According to r2SCAN, Sc$_3$Zr$_6$In (P2$_1$/m, monoclinic) has a mass density of 5.66 g/cm^3, a signed distance to the hull of all other phases (positive above) of 22 meV/atom, a cohesive energy per atom of 5.00 eV atom⁻¹ and a density of states at the Fermi level of 0.69 per eV per atom.

According to r2SCAN+U, RbMnI$_3$ (P6$_3$/mmc, hexagonal) has a mass density of 4.28 g/cm^3 and a signed distance to the hull of all other phases (positive above) of 20 meV/atom.

According to r2SCAN+rVV10, MgH$_2$F$_4$ (P2$_1$/c, monoclinic) has a mass density of 2.65 g/cm^3, a signed distance to the hull of all other phases (positive above) of 23 meV/atom and a cohesive energy per atom of 4.03 eV atom⁻¹.

At the r2SCAN level, lithium magnesium orthosilicate (Li$_2$MgSiO$_4$) (P2/c, monoclinic) shows a mass density of 3.32 g/cm^3, a signed distance to the hull of all other phases (positive above) of 110 meV/atom and a cohesive energy per atom of 5.32 eV atom⁻¹.

According to r2SCAN, Cs$_3$GdCu$_2$S$_4$ (R$\bar{3}$m, rhombohedral) has a mass density of 4.97 g/cm^3, a signed distance to the hull of all other phases (positive above) of 56 meV/atom and a cohesive energy per atom of 3.88 eV atom⁻¹.

According to r2SCAN, Sr$_3$Fe$_2$O$_8$ (R$\bar{3}$m, rhombohedral) has a mass density of 4.73 g/cm^3, a signed distance to the hull of all other phases (positive above) of 67 meV/atom and a cohesive energy per atom of 5.06 eV atom⁻¹.

At the r2SCAN level, V$_2$CN (R3m, rhombohedral) shows a mass density of 6.04 g/cm^3, a signed distance to the hull of all other phases (positive above) of 104 meV/atom, a cohesive energy per atom of 6.31 eV atom⁻¹ and a density of states at the Fermi level of 0.44 per eV per atom.

At the PBE level, CaSm$_2$S$_2$F$_4$ (I4/mmm, tetragonal) shows a mass density of 5.44 g/cm^3 and a signed distance to the hull of all other phases (positive above) of -2 meV/atom.